Simulation summary

[r2SCAN] Sn2 Ta6 W5 (I4/mmm): net magnetic moment μ = 0.00 μ_B/atom
[r2SCAN] ordered CuIn0.5Ga0.5Pb2 (Ima2): net magnetic moment μ = 0.00 μ_B/atom
[r2SCAN] Ni2Pt (P2/m): net magnetic moment μ = 0.69 μ_B/atom
[r2SCAN+rVV10] HgSn9Se18 (R-3m): net magnetic moment μ = 0.00 μ_B/atom
[r2SCAN] RbPd3GeSi (Ima2): net magnetic moment μ = 0.00 μ_B/atom
[r2SCAN+U] Bi4 O15 Te1 W2 (C2/c): net magnetic moment μ = 0.00 μ_B/atom
[r2SCAN+rVV10] ordered Ga0.25Al0.75Sb (P-43m): net magnetic moment μ = 0.00 μ_B/atom
[HSE06+D3] Sb1 Si1 Te3 (R-3): net magnetic moment μ = 0.00 μ_B/atom